Computed values

[DFT (r2SCAN)] sillimanite (Al₂SiO₅) (Pnma), neutral V_Si, 32-atom supercell, referenced to the pure elements: ΔE_f = 15.3 eV